Relaxed structures from a DFT study of interstitial O near the interface of amorphous Al2O3 on amorphous SiO2

They can include metastable forms and reference structures, such as a clean host or a free molecule. Learned potentials proposed many of the starting structures, and made any amorphous part.

A periodic cell (Al104O297Si70), relaxed in HSE06:
471
Lattice="11 11 0 -11 11 0 0 0 24.3453" pbc="T T T"
Al 2.498 2.907 0.147
Al 2.388 8.449 0.068
Al -5.631 12.012 0.123
Al 5.334 12.026 0.1
Al 2.482 13.932 0.15
Al 2.372 19.422 0.051
O 2.878 6.359 0.223
O 2.874 17.355 0.211
Si -3.88 7.429 0.255
Si 7.115 7.443 0.276
O 4.182 8.757 0.333
O 1.032 1.953 0.364
Si -2.11 5.168 0.428
O -6.825 8.73 0.358
O 1.028 12.978 0.374
Si -2.12 16.181 0.432
O -6.915 13.17 0.499
O 4.051 13.172 0.507
O -8.638 10.306 0.602
O 2.358 10.325 0.616
Al 5.984 15.826 0.587
Al -5.017 15.85 0.602
Al -10.142 11.22 0.782
Al 0.846 11.24 0.761
Al -0.492 2.817 0.86
Al -0.503 13.824 0.857
O -3.364 4.367 1.14
O -4.934 6.55 1.182
O 6.049 6.572 1.197
Al -1.156 7.771 1.247
O -2.913 8.324 1.249
O -1.545 12.528 1.203
O 9.43 12.551 1.2
O -3.369 15.376 1.155
Al -1.158 18.786 1.241
O 8.085 8.323 1.276
Al -7.18 10.036 1.606
Al 3.822 10.052 1.607
O -1.46 6.051 1.657
O 1.885 8.027 1.716
O -5.867 11.207 1.733
O 5.141 11.218 1.715
O -1.458 17.061 1.656
O 1.858 19.008 1.702
O 2.632 3.674 1.776
O 2.63 14.715 1.774
Al 2.384 6.344 1.949
Al 2.382 17.328 1.944
O -5.575 15.119 2.083
O 5.428 15.108 2.073
Al -6.828 13.945 2.179
Al 4.159 13.954 2.18
O -0.083 3.545 2.413
O -0.091 14.558 2.408
O -10.379 10.872 2.53
O 0.604 10.876 2.513
O -0.478 8.536 2.611
Al -2.499 12.272 2.58
Al 8.503 12.276 2.59
O -0.482 19.539 2.615
Al -3.592 9.1 2.84
O -3.514 10.844 2.79
O 7.484 10.849 2.793
O 1.189 5.538 2.937
Al -5.568 6.779 2.922
Al 5.429 6.791 2.939
Al 7.405 9.107 2.853
Al 1.256 9.212 2.887
Al 1.255 20.196 2.889
Al -3.876 4.119 2.999
Al -0.681 5.15 2.994
O -5.193 8.461 2.959
O 5.8 8.475 2.976
Al -3.879 15.12 3.004
Al -0.688 16.159 2.997
O 1.183 16.546 2.951
O -3.923 13.279 3.095
O 7.079 13.282 3.1
Al 1.519 3.69 3.199
O 3.684 6.447 3.199
O -7.932 9.879 3.181
O 3.07 9.903 3.183
Al 1.509 14.698 3.2
O 3.685 17.441 3.19
Al -5.08 11.868 3.262
Al 5.919 11.875 3.256
O -6.59 12.992 3.634
O 4.404 12.995 3.628
O -2.248 4.394 3.685
O -2.252 15.397 3.69
Al 0.317 0.883 3.941
O 1.648 2.007 3.912
O -4.642 5.61 3.926
Al 0.311 11.888 3.928
O 1.646 13.01 3.897
O -4.643 16.617 3.935
O -1.41 12.363 3.98
O 9.595 12.357 3.984
O -2.609 8.391 4.087
O 8.388 8.399 4.1
O -0.827 6.266 4.33
Al -0.801 7.995 4.339
O -0.838 17.271 4.334
Al -0.806 18.999 4.344
O 2.761 4.077 4.437
O 2.758 15.077 4.438
O 0.98 8.559 4.522
O 0.979 19.551 4.526
Al -7.141 10.289 4.69
Al 3.862 10.299 4.693
O -5.458 10.838 4.682
O 5.543 10.851 4.684
Al 3.034 5.758 4.789
Al 3.033 16.758 4.788
Al -7.851 13.342 4.992
Al 3.145 13.345 4.99
Al -1.868 5.187 5.345
Al -1.874 16.191 5.349
Al -1.595 2.374 5.424
O -0.14 3.326 5.414
Al -1.595 13.376 5.421
O -0.135 14.322 5.414
O -10.758 10.895 5.464
O 0.241 10.901 5.456
O -7.439 8.806 5.622
O 3.561 8.813 5.619
O -8.015 11.534 5.602
O 2.982 11.541 5.603
O 4.406 5.714 5.831
Al -4.778 5.939 5.759
Al -3.109 8.213 5.798
Al 7.889 8.216 5.809
O 4.409 16.71 5.825
Al -4.781 16.942 5.767
O -2.999 6.387 6.001
Al 1.877 8.332 5.974
O -3.003 17.39 6.011
Al 1.877 19.327 5.979
O -2.629 3.648 6.062
O 1.997 6.593 6.127
O -3.026 10.038 6.104
O 7.971 10.04 6.116
O -2.63 14.65 6.062
O 2.001 17.589 6.136
O -4.892 7.729 6.158
O 6.105 7.732 6.165
O -1.166 8.343 6.183
Al -4.496 11.029 6.224
Al 6.502 11.034 6.23
O -1.165 19.347 6.189
Al -1.311 10.431 6.44
Al 9.689 10.428 6.447
Al -9.41 11.147 6.593
Al 1.586 11.15 6.589
O -4.436 12.666 6.599
O 6.565 12.669 6.612
O -0.705 5.48 6.729
O -1.509 12.235 6.743
O 9.494 12.234 6.746
O -7.478 13.961 6.685
O 3.525 13.964 6.686
O -0.706 16.48 6.728
Al -6.266 8.523 6.891
Al 4.729 8.527 6.892
Al -0.027 3.926 7.028
Al -0.023 14.928 7.027
O -4.907 15.589 7.017
O 6.1 15.593 7.014
Al -3.894 14.166 7.152
Al 7.11 14.17 7.159
Al 4.334 4.545 7.269
O -5.396 9.993 7.262
O 5.595 9.999 7.264
Al 4.343 15.546 7.27
O -9.309 9.512 7.356
O 1.688 9.514 7.353
Al -1.187 6.91 7.616
Al -1.185 17.908 7.619
O 1.264 1.454 7.703
O 1.543 4.23 7.678
O 1.264 12.456 7.701
O 1.546 15.231 7.682
Al 1.835 5.941 7.844
Al 1.843 16.94 7.858
Al 2.512 2.807 8.245
O -0.885 10.481 8.18
O 10.113 10.481 8.186
Al 2.516 13.807 8.243
Al -0.494 1.311 8.334
O 3.536 5.863 8.334
Al -0.494 12.313 8.331
O 3.549 16.864 8.335
O -0.876 3.108 8.376
O -0.876 14.109 8.372
O 0.46 6.962 8.459
O -2.24 8.118 8.516
O -7.002 8.744 8.52
O 3.991 8.741 8.519
O 0.46 17.957 8.466
O -2.241 19.117 8.516
O -2.291 16.698 8.744
O -2.285 5.699 8.75
Al -8.566 9.379 9.017
Al 2.426 9.375 9.018
Al -5.293 9.601 9.002
Al 5.703 9.596 9.004
O -3.646 14.297 8.951
O 7.359 14.301 8.959
O -6.752 14.608 8.972
O 4.262 14.611 8.975
Al -2.069 9.711 9.224
Al 8.93 9.707 9.228
Al -2.024 4.05 9.339
O -3.683 10.382 9.329
O 7.313 10.37 9.337
Al -2.028 15.05 9.332
Al -3.253 6.999 9.412
Al -3.256 17.998 9.407
O -4.779 7.909 9.621
O 6.212 7.9 9.609
O -5.948 11.108 9.716
O 5.049 11.09 9.736
Al -5.175 14.642 9.83
Al 5.834 14.635 9.848
O 1.929 2.716 9.934
O 1.938 13.715 9.932
O 2.421 10.846 9.97
O -8.576 10.853 9.967
Al 3.705 5.32 10.122
Al 3.727 16.321 10.121
O -0.172 1.026 10.172
O 1.746 5.44 10.162
Al 0.673 6.867 10.238
O -0.171 12.03 10.168
O 1.76 16.445 10.159
Al 0.677 17.869 10.246
O 1.886 8.198 10.308
O 1.897 19.199 10.302
O -5.396 16.279 10.387
O 5.621 16.278 10.398
Al -4.337 11.637 10.517
Al 6.66 11.615 10.537
O -1.476 9.866 10.83
O 9.527 9.858 10.832
Al -9.425 12.23 10.81
Al 1.578 12.229 10.807
O -1.24 4.149 10.889
O -2.712 12.214 10.918
O 8.286 12.2 10.925
O -1.244 15.16 10.88
O -3.223 6.736 11.14
O 3.987 6.853 11.109
Al -6.98 10.822 11.107
Al 4.014 10.804 11.123
O -5.085 13.403 11.103
O 5.92 13.38 11.111
O -3.225 17.738 11.134
O 4.007 17.854 11.111
Al 5.843 6.95 11.2
Al -5.14 6.958 11.218
O -0.686 7.239 11.185
Si -1.35 11.411 11.197
Si 9.65 11.403 11.201
O -0.684 18.249 11.188
Al 1.515 3.946 11.268
Al 1.534 14.947 11.266
Si 2.918 7.96 11.623
Si 2.939 18.968 11.609
O 3.315 4.141 11.68
O 3.335 15.136 11.673
O -7.304 9.308 11.857
O 3.669 9.302 11.885
O -5.204 10.923 11.941
O 5.8 10.888 11.962
Si -1.949 7.058 12.149
O -7.928 11.96 12.072
O 3.072 11.959 12.069
Si -1.954 18.066 12.146
O 0.938 2.358 12.18
O -3.414 3.948 12.25
O 0.939 13.365 12.174
O -3.425 14.986 12.238
Si -1.837 4.272 12.387
Si -1.843 15.286 12.376
O 0.898 4.939 12.592
Si 6.439 13.919 12.612
Si -4.575 13.96 12.599
O 0.925 15.947 12.59
O -0.809 11.62 12.704
O 10.191 11.611 12.707
O 1.987 7.353 12.774
O 5.984 7.737 12.76
O -4.985 7.76 12.778
O 2.012 18.364 12.764
O -1.752 5.733 13.046
O -1.74 16.742 13.042
O -2.421 8.227 13.154
O -2.453 19.221 13.156
Si -0.214 1.999 13.303
Si 3.695 4.011 13.276
Si -0.217 13.012 13.294
O 5.313 14.824 13.337
O -5.702 14.859 13.329
Si 3.714 15.001 13.269
O -1.267 3.184 13.401
O -1.281 14.188 13.382
Si -4.912 11.245 13.499
Si 6.077 11.205 13.527
O 6.852 12.644 13.52
O -4.154 12.691 13.51
Si 1.631 5.959 13.565
Si 1.673 16.967 13.553
Si -7.765 12.088 13.704
Si 3.226 12.087 13.701
Si -3.922 8.411 13.787
Si 7.04 8.357 13.791
O 3.061 5.29 14.042
O -7.89 13.672 13.998
O 3.104 13.673 13.99
O 3.101 16.295 14.025
O -4.096 10.018 14.096
O 6.84 9.95 14.152
O -6.35 11.488 14.189
O 4.633 11.479 14.195
O -8.868 11.188 14.45
O 2.103 11.198 14.435
O 0.173 1.743 14.836
O 0.671 6.357 14.779
O 0.162 12.776 14.834
O 0.737 17.38 14.776
O 6.955 7.597 15.218
O -4.002 7.751 15.261
Si -9.96 11.607 15.571
Si 1.064 11.677 15.583
O 0.193 21.351 16.071
Si 0.002 6.547 16.215
O 0.209 10.484 16.202
Si 0.038 17.491 16.202
O -0.548 8.054 16.396
O -1.113 16.377 16.441
O -0.627 18.948 16.41
O -1.243 5.555 16.529
O 1.903 12.382 16.742
Si 6.761 7.575 16.809
Si -4.183 7.944 16.845
O -9.207 12.244 16.824
O 7.559 11.707 16.991
O 5.335 6.929 17.202
O -3.985 9.527 17.248
Si -0.349 20.327 17.193
O 1.141 6.253 17.307
O -5.621 7.332 17.262
Si -0.288 9.381 17.269
O 1.175 17.294 17.316
O 6.888 9.101 17.387
O 8.529 12.695 17.422
O -3.21 17.553 17.492
O -3.172 6.975 17.634
O -2.785 12.157 17.595
O 1.57 3.683 17.668
O 1.705 14.756 17.726
Si -2.097 16.434 17.731
Si -2.167 5.753 17.852
O 3.212 8.151 17.876
O -7.848 8.318 17.917
O 9.322 9.892 17.887
Si 7.787 10.331 17.928
O -2.715 14.933 17.912
Si 1.802 2.166 18.122
O -2.9 4.322 18.129
O -1.588 9.894 18.06
Si -3.038 10.584 18.071
Si 1.903 13.215 18.099
Si 1.778 5.157 18.28
Si 4.179 6.917 18.298
Si -6.805 7.138 18.309
Si 1.879 16.249 18.298
O 3.437 16.694 18.311
O 3.349 5.524 18.362
O 0.778 9.054 18.423
O 0.677 20.085 18.41
Si -2.929 13.476 18.579
Si 8.039 13.777 18.604
O -7.754 13.011 18.84
O 3.326 13.012 18.84
Si 2.289 8.959 18.918
Si -8.834 9.015 18.982
O 2.841 10.45 19.05
O -1.253 17.014 18.994
O -1.242 6.269 19.084
O 0.783 12.603 19.126
O 6.575 13.29 19.094
O 0.712 1.633 19.215
O -4.43 13.289 19.191
O -8.341 10.5 19.276
O 7.335 10.769 19.425
O -3.724 10.772 19.541
O 1.023 5.169 19.717
O 1.127 16.261 19.74
O 4.712 7.156 19.828
Si 3.397 11.732 19.829
O -1.897 13.384 19.845
O -1.937 2.595 19.852
O -6.317 7.318 19.859
Si -7.681 11.805 19.92
Si 6.415 11.964 20.031
Si -4.651 11.976 20.132
O 4.91 11.444 20.177
O -6.167 11.478 20.229
Si -0.342 5.793 20.34
O 2.396 8.163 20.327
Si -0.335 16.716 20.298
O 2.286 19.127 20.338
Si 0.825 12.313 20.736
Si 0.792 1.442 20.834
Si 3.694 7.511 21.049
O -1.34 4.804 21.137
Si -7.38 7.553 21.067
O 2.397 12.035 21.093
O -1.247 15.647 21.089
Si -1.387 3.221 21.248
O -8.623 12.237 21.191
Si -1.328 14.069 21.211
O -0.11 11.115 21.255
O -0.075 0.229 21.418
O -0.068 17.829 21.403
O 0.139 2.747 21.515
O 0.112 6.816 21.463
O 6.766 12.368 21.523
O 0.205 13.602 21.478
O -4.326 12.39 21.629
O 3.353 6.221 21.945
O 3.355 17.223 21.93
O 4.385 8.613 22.006
O -6.74 8.658 22.059
O -1.047 8.94 22.127
O -1.06 20.008 22.108
O -2.336 2.792 22.472
Si -0.919 10.486 22.526
O -2.267 13.689 22.462
Si 0.069 7.888 22.649
Si 10.075 10.523 22.611
Si -0.01 18.88 22.613
O -2.395 11.099 22.739
O 8.621 11.179 22.826
Si -3.253 12.458 22.814
Si 7.728 12.514 22.789
O 1.564 8.416 22.931
O 1.504 19.344 22.932
O 2.491 4.084 23.273
Si 3.421 5.386 23.323
Si -5.962 9.162 23.347
Si 5.062 9.178 23.326
O 5.118 10.752 23.328
O 2.487 15.089 23.256
Si 3.42 16.387 23.309
O -5.865 10.731 23.366
O -4.558 8.361 23.512
O 6.476 8.412 23.545
O -6.046 15.939 23.614
O 4.951 15.934 23.602
O -2.981 6.259 23.891
O -0.163 10.555 23.93
O -3.023 17.252 23.903
O -0.206 21.475 24.039
O -0.447 7.399 24.099
O 6.824 12.796 24.091
O -0.551 18.386 24.053
O -0.998 4.191 24.248
O -4.097 12.721 24.162
O -1.023 15.191 24.242

A periodic cell (Al104O297Si70, charge -1, net moment 1 μB), relaxed in HSE06:
471
Lattice="11 11 0 -11 11 0 0 0 24.3453" pbc="T T T"
Al 2.367 19.445 0.044
Al 2.491 2.9 0.148
Al 2.375 8.441 0.053
Al -5.659 11.99 0.131
Al 5.323 12.032 0.07
Al 2.471 13.933 0.14
O 2.864 6.362 0.207
Si -3.884 7.397 0.224
O 2.865 17.334 0.208
Si 7.118 7.449 0.283
O 4.169 8.746 0.342
O 1.04 1.925 0.388
Si -2.117 5.129 0.406
O -6.811 8.681 0.356
O 1.019 12.982 0.382
Si -2.113 16.194 0.428
O -6.938 13.146 0.512
O 4.037 13.169 0.499
O -8.559 10.304 0.631
O 2.342 10.324 0.61
Al -5.007 15.846 0.59
Al 5.978 15.799 0.564
Al -10.063 11.2 0.845
Al 0.837 11.243 0.756
Al -0.492 2.782 0.876
Al -0.512 13.83 0.858
O -3.372 4.342 1.132
O -4.933 6.526 1.165
O 6.05 6.569 1.196
Al -1.158 7.745 1.214
O -2.92 8.302 1.217
O -1.567 12.546 1.203
O -3.359 15.382 1.156
Al -1.137 18.796 1.232
O 8.097 8.322 1.282
O 9.436 12.533 1.258
O -1.461 6.023 1.629
Al -7.115 9.959 1.644
Al 3.813 10.065 1.586
O 1.868 8.02 1.702
O -5.855 11.189 1.746
O 5.142 11.226 1.701
O -1.462 17.069 1.663
O 1.86 19.005 1.695
O 2.634 3.68 1.774
O 2.623 14.715 1.769
Al 2.38 6.341 1.937
Al 2.378 17.32 1.931
O -5.57 15.107 2.07
O 5.423 15.094 2.061
Al -6.828 13.94 2.175
Al 4.149 13.944 2.169
O -0.078 3.539 2.416
O -0.097 14.56 2.41
O 0.59 10.87 2.509
O -0.493 8.518 2.586
O -10.332 10.86 2.579
Al -2.503 12.27 2.585
Al 8.5 12.263 2.63
O -0.468 19.529 2.623
Al -3.595 9.091 2.808
O -3.509 10.835 2.791
O 7.476 10.841 2.81
O 1.185 5.539 2.931
Al -5.574 6.772 2.894
Al 5.427 6.787 2.932
O -5.212 8.467 2.903
Al 7.412 9.098 2.856
Al 1.245 9.206 2.869
Al 1.274 20.174 2.909
Al -3.881 4.111 2.985
Al -0.687 5.142 2.98
O 5.811 8.465 2.985
Al -3.878 15.117 2.997
Al -0.693 16.162 2.995
O 1.182 16.547 2.951
O -3.925 13.274 3.104
O 7.072 13.275 3.112
Al 1.522 3.694 3.196
O 3.68 6.448 3.19
O -7.908 9.834 3.203
O 3.067 9.902 3.167
Al 1.505 14.697 3.195
O 3.682 17.438 3.182
Al -5.08 11.863 3.268
Al 5.909 11.869 3.25
O -6.591 12.99 3.634
O 4.395 12.99 3.621
O -2.254 4.389 3.678
O -2.254 15.397 3.692
O 1.648 2.013 3.918
O -4.647 5.613 3.909
Al 0.309 11.884 3.926
O 1.644 13.005 3.887
O -4.651 16.609 3.93
Al 0.323 0.881 3.97
O 9.594 12.336 4.02
O -1.411 12.359 3.982
O -2.627 8.377 4.067
O 8.397 8.397 4.104
O -0.834 6.258 4.317
Al -0.812 7.986 4.319
O -0.836 17.266 4.339
Al -0.802 18.993 4.348
O 2.763 4.081 4.434
O 2.75 15.073 4.436
O 0.97 8.556 4.506
O 0.983 19.54 4.545
Al -7.14 10.28 4.708
Al 3.855 10.296 4.679
O -5.457 10.83 4.687
O 5.535 10.85 4.683
Al 3.033 5.762 4.781
Al 3.028 16.756 4.782
Al -7.854 13.343 4.99
Al 3.14 13.342 4.984
Al -1.874 5.18 5.336
Al -1.878 16.187 5.349
O -0.136 3.3 5.431
Al -1.592 13.368 5.425
O -0.128 14.306 5.417
Al -1.596 2.358 5.451
O -10.756 10.891 5.49
O 0.24 10.896 5.453
O -7.438 8.801 5.644
O 3.557 8.812 5.611
O -8.019 11.53 5.607
O 2.977 11.538 5.593
Al -4.784 5.934 5.744
O 4.401 5.718 5.828
Al -3.113 8.206 5.784
Al 7.89 8.212 5.81
O 4.406 16.701 5.817
Al -4.786 16.941 5.759
O -3.005 6.38 5.99
Al 1.87 8.335 5.962
O -3.009 17.385 6.005
Al 1.879 19.32 6
O -2.626 3.644 6.064
O 1.992 6.595 6.119
O -4.896 7.725 6.146
O -3.026 10.03 6.094
O 7.972 10.036 6.118
O -2.627 14.643 6.062
O 2.004 17.581 6.143
O 6.103 7.732 6.16
O -1.174 8.337 6.167
Al -4.493 11.021 6.227
Al 6.502 11.031 6.225
O -1.165 19.338 6.195
Al -1.311 10.422 6.437
Al 9.689 10.421 6.465
Al -9.405 11.143 6.611
Al 1.585 11.148 6.586
O -4.439 12.659 6.598
O 6.572 12.667 6.604
O -0.709 5.475 6.719
O -1.513 12.224 6.744
O -7.486 13.96 6.68
O 3.526 13.957 6.681
O -0.703 16.473 6.724
O 9.488 12.225 6.775
Al -6.26 8.513 6.905
Al 4.729 8.532 6.886
Al -0.031 3.922 7.036
Al -0.016 14.923 7.024
O -4.912 15.581 7.004
O 6.1 15.589 7.002
Al -3.897 14.161 7.145
Al 7.109 14.168 7.16
Al 4.329 4.54 7.261
O 1.687 9.512 7.346
O -5.388 9.984 7.269
O 5.6 10 7.266
Al 4.344 15.539 7.266
O -9.303 9.509 7.374
Al -1.19 6.901 7.613
Al -1.175 17.904 7.617
O 1.268 1.45 7.718
O 1.539 4.229 7.681
O 1.265 12.453 7.697
O 1.552 15.225 7.681
Al 1.831 5.94 7.835
Al 1.851 16.931 7.868
O -0.882 10.472 8.176
O 10.119 10.47 8.201
Al 2.521 13.8 8.245
Al 2.512 2.807 8.253
O 3.529 5.85 8.329
Al -0.491 12.306 8.329
O 3.56 16.861 8.334
Al -0.491 1.306 8.353
O -0.875 3.106 8.386
O -0.874 14.101 8.362
O 0.454 6.953 8.455
O -2.238 8.113 8.515
O -6.995 8.742 8.533
O 3.989 8.741 8.51
O 0.468 17.955 8.461
O -2.232 19.112 8.515
O -2.29 16.688 8.722
O -2.283 5.696 8.75
O -3.647 14.291 8.943
Al -8.558 9.383 9.033
Al 2.431 9.384 9.016
Al -5.289 9.596 9.012
Al 5.705 9.59 9.007
O 7.358 14.303 8.957
O -6.756 14.59 8.959
O 4.268 14.604 8.969
Al -2.064 9.705 9.225
Al 8.935 9.696 9.245
Al -2.026 4.047 9.347
O -3.678 10.377 9.33
Al -2.026 15.045 9.319
Al -3.247 6.996 9.419
O 7.316 10.351 9.36
Al -3.257 17.987 9.385
O -4.773 7.905 9.625
O 6.209 7.881 9.58
O -5.943 11.1 9.725
O 5.055 11.083 9.742
Al -5.18 14.627 9.82
O 1.93 2.721 9.944
O 1.94 13.716 9.932
Al 5.835 14.631 9.852
O -8.569 10.857 9.982
O 2.427 10.855 9.963
Al 3.696 5.312 10.118
Al 3.73 16.32 10.127
O 1.765 16.446 10.148
O -0.166 1.027 10.183
O 1.737 5.437 10.169
Al 0.671 6.868 10.238
O -0.165 12.025 10.164
Al 0.683 17.869 10.243
O 1.883 8.202 10.293
O 1.901 19.199 10.307
O -5.407 16.262 10.367
O 5.622 16.277 10.398
Al -4.331 11.631 10.52
Al 6.659 11.605 10.563
O -1.469 9.861 10.829
O 9.544 9.854 10.842
Al -9.419 12.236 10.826
Al 1.585 12.23 10.811
O -1.248 4.147 10.898
O -2.703 12.207 10.916
O 8.291 12.192 10.928
O -1.222 15.154 10.858
O -3.221 6.731 11.147
O 3.982 6.849 11.078
Al -6.972 10.826 11.124
Al 4.032 10.812 11.144
O -5.088 13.388 11.092
O 5.924 13.385 11.114
O -3.224 17.707 11.103
O 4.01 17.855 11.116
Al 5.841 6.925 11.172
Al -5.137 6.955 11.227
O -0.69 7.236 11.184
Si -1.34 11.407 11.197
Si 9.657 11.399 11.212
O -0.69 18.239 11.164
Al 1.517 3.949 11.286
Al 1.528 14.953 11.265
Si 2.923 7.958 11.604
Si 2.941 18.968 11.617
O 3.322 4.147 11.677
O 3.33 15.142 11.673
O -7.298 9.306 11.861
O 3.677 9.294 11.866
O -5.192 10.917 11.947
O 5.773 10.927 11.986
O 3.049 11.946 12.082
O -7.916 11.966 12.089
Si -1.96 18.049 12.122
O 0.944 2.361 12.191
Si -1.947 7.053 12.158
O 0.933 13.377 12.166
O -3.419 14.976 12.179
O -3.419 3.948 12.265
Si -1.839 15.278 12.348
Si -1.842 4.266 12.399
O 0.91 4.941 12.616
Si 6.433 13.915 12.624
Si -4.563 13.958 12.58
O 0.92 15.96 12.586
O 5.975 7.684 12.726
O -0.793 11.615 12.702
O 10.203 11.609 12.714
O 1.987 7.356 12.752
O -4.982 7.759 12.785
O 2.01 18.367 12.766
O -1.739 16.728 13.018
O -1.746 5.729 13.052
O -2.463 19.201 13.117
O -2.421 8.22 13.165
Si -0.208 1.996 13.316
Si 3.716 4.034 13.272
Si -0.217 13.017 13.289
O 5.303 14.828 13.335
O -5.681 14.866 13.31
Si 3.705 15.005 13.273
O -1.264 3.178 13.406
O -1.3 14.175 13.358
Si -4.89 11.251 13.502
O 6.851 12.645 13.527
O -4.127 12.695 13.493
Si 1.647 5.976 13.574
Si 6.078 11.202 13.574
Si 1.657 16.976 13.565
Si -7.741 12.115 13.722
Si 3.218 12.085 13.717
Si 7.027 8.304 13.769
Si -3.922 8.406 13.804
O 3.087 5.317 14.032
O -7.868 13.701 14.001
O 3.093 13.676 13.986
O 3.087 16.297 14.029
O 6.821 9.891 14.071
O -4.086 10.017 14.103
O -6.319 11.519 14.195
O 4.618 11.477 14.207
O -8.821 11.226 14.496
O 2.089 11.213 14.461
O 0.188 1.74 14.842
O 0.706 6.406 14.79
O 0.162 12.81 14.83
O 0.724 17.408 14.782
O 6.951 7.526 15.171
O -4.013 7.745 15.274
Si -9.959 11.597 15.591
Si 1.043 11.705 15.598
O 0.25 21.283 15.995
Si 0.027 6.566 16.231
O 0.155 10.523 16.193
Si -0.003 17.524 16.203
O 6.928 11.292 16.282
O -1.114 16.364 16.417
O -0.698 18.959 16.424
O -1.225 5.575 16.479
O -0.497 8.076 16.459
Si 6.801 7.631 16.785
O 1.862 12.399 16.777
Si -4.181 7.904 16.869
O -9.297 12.232 16.894
O 5.355 6.978 17.179
Si -0.447 20.385 17.156
O 1.157 6.251 17.322
O -5.659 7.389 17.279
O 7.015 9.109 17.302
Si -0.247 9.422 17.303
O -3.926 9.477 17.286
O 1.133 17.333 17.324
O -3.245 17.498 17.441
O -3.212 6.865 17.618
Si 7.705 10.701 17.619
O -2.768 12.12 17.613
O 1.599 3.687 17.715
O 9.248 10.091 17.695
O 8.352 12.431 17.671
O 1.65 14.786 17.736
Si -2.127 16.41 17.688
Si -2.17 5.653 17.805
O 3.245 8.196 17.891
O -7.915 8.371 17.929
O -2.724 14.893 17.866
O -2.846 4.201 18.012
O -1.545 9.884 18.13
Si -3.004 10.552 18.109
Si 1.846 13.248 18.127
Si 1.789 2.167 18.18
Si 1.818 5.173 18.297
O 3.383 5.556 18.34
Si 4.221 6.953 18.28
Si -6.862 7.193 18.309
Si 1.836 16.284 18.301
O 3.392 16.74 18.304
O 0.878 9.209 18.426
O 0.577 20.135 18.403
Si -2.949 13.459 18.566
Si 8.102 13.678 18.626
O -7.74 12.974 18.835
O 3.254 13.069 18.887
Si -8.94 9.037 18.99
Si 2.375 9.03 18.95
O -1.291 16.975 18.967
O -1.254 6.162 19.054
O 6.939 10.825 19.09
O 0.715 12.63 19.141
O 3.014 10.479 19.171
O -4.456 13.248 19.16
O 0.744 1.678 19.332
O -8.436 10.504 19.374
O 6.663 13.453 19.383
O -3.703 10.753 19.572
O 1.077 5.21 19.742
O -1.779 2.683 19.827
O 4.731 7.152 19.829
O 1.094 16.294 19.752
O -6.375 7.365 19.86
Si -7.685 11.795 19.945
Si 3.385 11.84 19.934
O -1.951 13.413 19.862
Si 6.4 11.988 20.038
Si -4.668 11.947 20.12
O -6.17 11.403 20.189
Si -0.32 5.809 20.324
O 2.419 8.182 20.334
Si -0.382 16.743 20.28
O 2.206 19.113 20.331
O 4.859 11.804 20.475
Si 0.739 12.333 20.75
Si 0.844 1.455 20.944
Si 3.707 7.498 21.038
Si -7.449 7.569 21.062
O 2.298 12.082 21.137
O -1.275 15.687 21.111
O -1.22 4.839 21.239
O -8.546 12.315 21.245
Si -1.401 14.112 21.225
Si -1.378 3.257 21.266
O -0.18 11.114 21.251
O 0.085 6.948 21.356
O -0.149 17.896 21.357
O 7.087 11.884 21.478
O 0.111 13.603 21.52
O 0.128 0.157 21.564
O -4.385 12.395 21.62
O 0.091 2.679 21.675
O 3.34 6.209 21.933
O 3.326 17.226 21.924
O 4.393 8.576 22.027
O -6.808 8.668 22.069
O -1.13 8.966 22.188
O -1.1 20.052 22.209
O -2.508 2.905 22.364
Si -0.974 10.518 22.544
O -2.376 13.77 22.461
Si 0.031 7.917 22.624
Si -0.047 18.881 22.616
Si 10.2 10.536 22.743
O -2.432 11.167 22.763
Si -3.32 12.506 22.809
Si 7.788 12.504 22.758
O 1.522 8.448 22.932
O 1.48 19.316 22.937
O 8.908 11.405 23.084
O 2.472 15.081 23.242
O 2.485 4.079 23.278
Si 3.413 5.382 23.314
Si -5.97 9.129 23.336
Si 5.052 9.171 23.335
O 5.057 10.742 23.338
Si 3.404 16.382 23.295
O -5.839 10.695 23.381
O -4.573 8.309 23.468
O 6.481 8.44 23.574
O -6.054 15.939 23.615
O 4.936 15.925 23.588
O -2.989 6.219 23.871
O -0.197 10.584 23.938
O -3.037 17.252 23.901
O 6.782 12.806 23.987
O -0.566 18.323 24.045
O -0.461 7.357 24.062
O -1.016 4.13 24.242
O -4.159 12.762 24.161
O -1.019 15.197 24.242
O -0.101 21.327 24.178
